crystal & symmetry & system & functional & remark & result \\
\hline
Hf3MoC4 & Pmmm & - & DFT (PBEsol) & - & electronic density of states near the Fermi level (within about 0.2 eV) 0.368 states/eV per atom; isotropic shear modulus μ (Hill approximation) 199.8 GPa; Hill-averaged Young's modulus 482.3 GPa; Poisson's ratio (Voigt–Reuss–Hill average) 0.207; aggregate compressional wave velocity V$_P$ 6.672 km/s; polycrystalline shear wave velocity 4.056 km/s \\
Pt$_2$Au & P$\bar{3}$m1 & - & DFT (LDA) & - & electronic density of states near the Fermi level (within about 0.2 eV) 1.154 states/eV per atom; avg. Fermi velocity v$_F$ 4.238 10⁵ m/s \\
Mo2RhIr & Pmmm & - & rSCAN & doubtful & electronic density of states near the Fermi level (within about 0.2 eV) 0.458 states/eV per atom \\
VAgAl$_2$ & P4/mmm & - & AM05 & - & electronic density of states near the Fermi level (within about 0.2 eV) 0.406 states/eV per atom \\
In$_2$GaN$_2$As & P3m1 & - & SCAN & - & electronic density of states near the Fermi level (within about 0.2 eV) 0.082 states/eV per atom \\
HfRu$_2$As$_2$ & I4/mmm & - & MS-PBEl & - & electronic density of states near the Fermi level (within about 0.2 eV) 0.376 states/eV per atom \\
TiZrPbSe$_6$ & R3 & - & DFT (LDA) & - & electronic density of states near the Fermi level (within about 0.2 eV) 0.715 states/eV per atom \\
NbO & R$\bar{3}$m & on the lattice of VO & WC & - & electronic density of states near the Fermi level (within about 0.2 eV) 0.368 states/eV per atom; avg. Fermi velocity v$_F$ 8.934 10⁵ m/s \\